Computed values

r²SCAN gives Sc6MnSb2 (P-62m) a scandium 3d occupation number per atom of 1.9, an occupied Sc 3d band centre relative to E_F of -1.61 eV, a manganese 3d occupation number per atom of 5.6, an occupied Mn 3d band centre relative to E_F of -2.90 eV, an antimony 5s occupation number per atom of 1.6 and an occupied Sb 5s band centre relative to E_F of -10.22 eV.
r²SCAN gives tetragonal Ni3CuZn2 (No. 123) an ε_2 at 0.5 eV excluding the intraband (Drude) term of 50, an ε_2 at 0.75 eV excluding the intraband (Drude) term of 43, an ε_2 at 1 eV excluding the intraband (Drude) term of 39, an ε_2 at 1.25 eV excluding the intraband (Drude) term of 36, an ε_2 at 1.5 eV excluding the intraband (Drude) term of 25 and an ε_2 at 2 eV excluding the intraband (Drude) term of 15.
r²SCAN+U gives monoclinic Y2MnHfO6 (No. 14) a magnetic moment per atom of 0.00 μ_B/atom.
r²SCAN predicts that monoclinic copper germanium selenide (Cu2GeSe3) (No. 9) has a modulus of elasticity in shear of 29.6 GPa, a Young's modulus of 77.4 GPa, a Poisson's ratio (μ) of 0.31, a mass density of 5.61 g/cm3, a bulk modulus −V(∂P/∂V) of 67.5 GPa and an A_U of 0.79. Measurements on Cu2GeSe3 (Imm2) find a density of 5.57 g/cm³.
r²SCAN+rVV10 gives rhombohedral Tl2PbHgCl6 (No. 146) a calculated energy band gap of 2.15 eV.
r²SCAN gives monoclinic YNi9Si3 (No. 12) an ε_2 at 3 eV excluding the intraband (Drude) term of 9.9 and an ε_2 at 5 eV excluding the intraband (Drude) term of 6.5.
r²SCAN+U gives trigonal FeGaTeO6 (No. 163) an antiferromagnetic ordering temperature of 61 K, a mean-field critical temperature of 79 K, a Curie–Weiss temperature of -87 K, an energy width of the spin-wave spectrum of 8.6 meV, a fastest spin-wave speed of 5.7 km/s and a slowest magnon speed of 4.2 km/s.
r²SCAN predicts that Th3Ni4Si4 (Immm) has an ε_2 at 3 eV excluding the intraband (Drude) term of 14 and an ε_2 at 5 eV excluding the intraband (Drude) term of 11.
r²SCAN gives orthorhombic CaLa3Pt2 (No. 26) a worst-axis resistivity scaling figure of merit ρ_0 × λ of 53.2 ×10⁻¹⁶ Ω m².
r²SCAN predicts that tetragonal Mg5IrAg (No. 123) has an elastic constant C11 of 122 GPa, an elastic constant C12 of 27.6 GPa, an elastic constant C13 of 51.1 GPa, an elastic constant C33 of 84.0 GPa, an elastic constant C44 of 38.1 GPa and an elastic constant C66 of 20.5 GPa.
r²SCAN gives tetragonal Nb2NiIr (No. 123) a density of electronic states at ε_F of 0.76 per eV per atom.
r²SCAN predicts that tetragonal Zn2Ga6Sn (No. 123) has an electric field gradient V_zz at Zn of -3.04 ×10²¹ V/m², an electric field gradient asymmetry η at the zinc nucleus of 0.00, an unsigned quadrupole coupling constant (QCC) of Zn of 8.96 MHz, a highest Zn NQR frequency of 2.69 MHz, an electric field gradient V_zz at Sn of 5.57 ×10²¹ V/m² and an electric field gradient asymmetry η at the tin nucleus of 0.00.
r²SCAN+rVV10 gives monoclinic In2SnI2Br2 (No. 12) a distance between the nearest tin and bromine atoms of 2.98 Å, a distance between the nearest tin and iodine atoms of 3.15 Å and a distance between the nearest indium and iodine atoms of 3.27 Å.
r²SCAN+U gives monoclinic FeSn(PO4)2 (No. 11) a formation energy of -2.21 eV atom⁻¹.
r²SCAN gives hexagonal YSc2Zn6 (No. 191) a CIELAB lightness L* of 76, a CIELAB a* of 5, a colour coordinate b* of 14 and a chroma (C*_ab) of 15.
r²SCAN gives orthorhombic Ca3La3Si4 (No. 38) an ε_2 at 3 eV excluding the intraband (Drude) term of 11 and an ε_2 at 5 eV excluding the intraband (Drude) term of 7.1.
r²SCAN+U gives LaMnO4 (P21/c) an elastic constant C46 of -10.6 GPa.
r²SCAN predicts that monoclinic Ag2Zn8Al (No. 12) has an abs. cross section per particle volume (small sphere in water, 400–700 nm) of 8.3 μm²/μm³ and an abs. cross section per particle volume (small sphere in water, 700–1350 nm) of 1.2 μm²/μm³.
HSE predicts that W2(HPO4)3(PO4) (P1) has a largest magnitude of the magnetisation integrated over one W-centred atomic sphere of 0.91 μ_B.
r²SCAN gives NaZr2V3O12 (R-3c) a hull distance of 0.0 meV per atom, a cohesive energy of 6.30 eV atom⁻¹ and a mass density of 3.14 g/cm3.
r²SCAN+U gives trigonal NaNpVCl6 (No. 163) a hull distance of 50 meV per atom and a mass density of 3.63 g/cm3.
r²SCAN gives hexagonal Hf3Zr2Pt3 (No. 193) an ε_2 at 0.5 eV excluding the intraband (Drude) term of 66, an ε_2 at 0.75 eV excluding the intraband (Drude) term of 35, an ε_2 at 1 eV excluding the intraband (Drude) term of 31, an ε_2 at 1.25 eV excluding the intraband (Drude) term of 28, an ε_2 at 1.5 eV excluding the intraband (Drude) term of 27 and an ε_2 at 2 eV excluding the intraband (Drude) term of 21.
r²SCAN gives orthorhombic Mg2Cu (No. 70) a d_NN(Cu–Cu) of 2.60 Å and a distance between the nearest magnesium and copper atoms of 2.69 Å.
r²SCAN predicts that rhombohedral Pd3AuSn2Sb6 (No. 148) (remark: metallic, and in good metals electrons carry most of the heat) has a bulk-to-shear modulus ratio of 4.42, a longitudinal sound velocity of 3.63 km/s, a transverse sound velocity of 1.51 km/s, an average speed of sound of 1.71 km/s, a Debye temp. of 177 K and a theoretical minimum κ_L of 0.45 W/(m K).